DFT results

According to optB88-vdW, Ca3 N1 P1 (R-3) has a net magnetic moment of 0.0 μB/atom.

According to DFT-r2SCAN, H5 Na5 O4 (C2) has a net magnetic moment of 0.0 μB/atom.

According to DFT-r2SCAN, ThMn4As4 (P2/m) has a net magnetic moment of 0.0 μB/atom.

At the DFT-r2SCAN level, magnesium hydroxyfluoride (Pmn2_1) shows a net magnetic moment of 0.0 μB/atom.

At the DFT-r2SCAN level, LuSF (Pnma) shows a net magnetic moment of 0.0 μB/atom.

According to DFT-r2SCAN, Br3 In1 Pb1 (R-3) has a net magnetic moment of 0.0 μB/atom.

According to DFT-r2SCAN, antiperovskite Co3SnN has a net magnetic moment of 0.7 μB/atom.

At the r2SCAN+rVV10 level, Cu2 Si1 Te4 Zn1 (Pmm2) shows a net magnetic moment of 0.0 μB/atom.

According to DFT-r2SCAN, Ba1 Cu9 P2 (I4/mmm) has a net magnetic moment of 0.0 μB/atom.

At the r2SCAN+D4 level, LaSI (Pmmn) shows a net magnetic moment of 0.0 μB/atom.

According to DFT-r2SCAN, hafnium disulphide (P-3m1) has a net magnetic moment of 0.0 μB/atom.

According to DFT-r2SCAN, In1 O16 Sb4 Y3 (P2) has a net magnetic moment of 0.0 μB/atom.

According to DFT-PBEsol, Au1 Ga1 Ta6 (Pm-3) has a net magnetic moment of 0.0 μB/atom.

According to r2SCAN+rVV10, Br6 Cl2 Mg3 Sn1 (P-3m1) has a net magnetic moment of 0.0 μB/atom.

At the DFT-r2SCAN level, C3 Ca3 Co1 N3 (R-3c) shows a net magnetic moment of 0.0 μB/atom.

At the DFT-r2SCAN level, F1 K2 P3 Th2 (R-3m) shows a net magnetic moment of 0.0 μB/atom.